Calculated properties

Calculations on a Ca<sub>3</sub>Y gate electrode on amorphous ZrO<sub>2</sub> with r²SCAN (remark: a learned potential made the glass) yield a workfunction of the detached gate metal of 2.945 eV.